Crystal & Symmetry & System & Functional & Result & measured \\
\hline
Al3P2As & P-4m2 & - & AM05 & hole mass (harmonic mean over directions) 0.328 m_e & - \\
SrMgSe2 & R-3m & +1% biaxial strain in the (0001) plane & vdW-DF3-opt1 & volume 25.1 Å³ per atom & - \\
K$_2$FrF$_3$ & P$\bar{3}$m1 & -1.2% uniaxial strain along [0001] & hybrid DFT (HSE06) & calculated smallest direct gap 7.174 eV; energy relative to the unstrained cell 0.310 meV/atom; uniaxial stress, positive in tension -0.348 GPa & - \\
HgTe & P3$_2$21 & +2.4% shear strain between [11-20] and [0001] & r2SCAN+D4 & energy relative to the unstrained cell 0.973 meV/atom; shear stress 0.413 GPa & - \\
Ca2SnO4 & P21/m & at 4 GPa & vdW-DF3-opt1 & calculated smallest direct gap 2.576 eV & Ca2SnO4 (Pbam) at ambient pressure: band gap 5.05 eV \\
ZnHg$_2$Se$_3$ & P3m1 & - & DFT (PBEsol) & lowest optical phonon at the zone centre (negative if imaginary) 20.78 cm⁻¹ & - \\
PtAgCsF$_6$ & P312 & - & DFT (PBEsol) & calculated smallest direct gap 2.301 eV & - \\
PtCs$_2$S$_2$ & Immm & - & DFT (PBEsol) & transverse speed of sound in a polycrystal 1.680 km/s; elastic Debye temperature 183.9 K & - \\
SnZn$_2$CaSi & I$\bar{4}$m2 & - & GAM & density of states within about 0.2 eV of the Fermi level 0.166 states/eV per atom & - \\
CuCNTe & R3m & - & TASK & calculated smallest direct gap 2.323 eV & - \\
Sr$_4$AsP & Cmcm & - & r2SCAN+SOC & calculated band gap 0.00 eV & - \\
IrRh3 & I4/mmm & - & DFT (LDA) & density of states within about 0.2 eV of the Fermi level 1.127 states/eV per atom; mean Fermi velocity 5.151 10⁵ m/s & - \\